DFT results

HgZn2S2Se(11-20) surface (P3m1, #156), thickness t = 6.0 Å; DFT-PBEsol; surface energy: 0.38 J m-2
ZrNiSi2(001) surface (Cmcm, #63), thickness t = 5.7 Å; DFT (LDA) (remark: doubtful: it includes the strain energy of another functional's geometry); surface energy: 1.91 J m-2